Calculated properties

AgAuCoPdSn$_4$ [Cm, No. 8] / PET-OMat-S (machine-learned potential) / V/N: 21.1 Å3/atom
Mn3Al2B2 [Cmmm], spins ferromagnetic / DFT-PBEsol / V/N: 9.8 Å3/atom